Computed values

When ScHf3 (Imm2) is calculated with r2SCAN, the number of electrons in occupied 3d states per Sc atom is 1.8, the centre of gravity of the occupied Sc 3d states with respect to the Fermi energy is -1.22 eV, the number of electrons in occupied 5d states per Hf atom is 3.1 and the centre of gravity of the occupied Hf 5d states with respect to the Fermi energy is -1.45 eV. We ran r2SCAN on Zr5TaSb2 (#140) and found that its number of electrons in occupied 5p states per Sb atom is 3.7 and its centre of gravity of the occupied Sb 5p states with respect to the Fermi energy is -3.55 eV. When Ba2EuReO6 (Fm-3m) is calculated with r2SCAN, the number of electrons in occupied 5p states per Ba atom is 5.9, the centre of gravity of the occupied Ba 5p states with respect to the Fermi energy is -13.70 eV, the number of electrons in occupied 5d states per Eu atom is 1.2, the centre of gravity of the occupied Eu 5d states with respect to the Fermi energy is -4.79 eV, the number of electrons in occupied 4f states per Eu atom is 6.6 and the centre of gravity of the occupied Eu 4f states with respect to the Fermi energy is -0.46 eV. We ran r2SCAN on Ca2Rh5ZnAs2 (#127) and found that its number of electrons in occupied 4p states per As atom is 3.6 and its centre of gravity of the occupied As 4p states with respect to the Fermi energy is -5.14 eV. We ran r2SCAN on MgCo4Ge6 (#121) and found that its number of electrons in occupied 3d states per Co atom is 8.1, its centre of gravity of the occupied Co 3d states with respect to the Fermi energy is -2.24 eV, its number of electrons in occupied 4s states per Ge atom is 1.5, its centre of gravity of the occupied Ge 4s states with respect to the Fermi energy is -9.14 eV, its number of electrons in occupied 4p states per Ge atom is 2.8 and its centre of gravity of the occupied Ge 4p states with respect to the Fermi energy is -4.16 eV. We ran r2SCAN on Co3Ni (P-6m2) and found that its number of electrons in occupied 3d states per Co atom is 7.8, its centre of gravity of the occupied Co 3d states with respect to the Fermi energy is -2.84 eV, its number of electrons in occupied 3d states per Ni atom is 8.8 and its centre of gravity of the occupied Ni 3d states with respect to the Fermi energy is -2.48 eV. We ran r2SCAN on Hf2TiNi2Pd2As4 (Pm) and found that its number of electrons in occupied 4d states per Pd atom is 9.2, its centre of gravity of the occupied Pd 4d states with respect to the Fermi energy is -3.86 eV, its number of electrons in occupied 4s states per As atom is 1.5, its centre of gravity of the occupied As 4s states with respect to the Fermi energy is -12.24 eV, its number of electrons in occupied 4p states per As atom is 3.8 and its centre of gravity of the occupied As 4p states with respect to the Fermi energy is -4.38 eV. We ran r2SCAN+rVV10 on BaZn2SnBi (#129) and found that its number of electrons in occupied 5p states per Sn atom is 4.1, its centre of gravity of the occupied Sn 5p states with respect to the Fermi energy is -2.50 eV, its number of electrons in occupied 6s states per Bi atom is 1.9, its centre of gravity of the occupied Bi 6s states with respect to the Fermi energy is -11.29 eV, its number of electrons in occupied 6p states per Bi atom is 4.1 and its centre of gravity of the occupied Bi 6p states with respect to the Fermi energy is -3.09 eV. When Ba8PdPtAg2 (#10) is calculated with r2SCAN, the number of electrons in occupied 4d states per Ag atom is 9.9 and the centre of gravity of the occupied Ag 4d states with respect to the Fermi energy is -5.22 eV. When Y2Ru2In (Immm) is calculated with r2SCAN, the number of electrons in occupied 5p states per In atom is 2.2 and the centre of gravity of the occupied In 5p states with respect to the Fermi energy is -2.52 eV. When LiSr2Pd4As3 (#115) is calculated with r2SCAN, the number of electrons in occupied 4d states per Pd atom is 9.4, the centre of gravity of the occupied Pd 4d states with respect to the Fermi energy is -3.24 eV, the number of electrons in occupied 4s states per As atom is 1.7, the centre of gravity of the occupied As 4s states with respect to the Fermi energy is -11.47 eV, the number of electrons in occupied 4p states per As atom is 4.0 and the centre of gravity of the occupied As 4p states with respect to the Fermi energy is -3.47 eV. When VFeCo4Ga2 (#166) is calculated with r2SCAN, the number of electrons in occupied 4s states per Ga atom is 1.2, the centre of gravity of the occupied Ga 4s states with respect to the Fermi energy is -8.05 eV, the number of electrons in occupied 4p states per Ga atom is 2.8 and the centre of gravity of the occupied Ga 4p states with respect to the Fermi energy is -4.10 eV.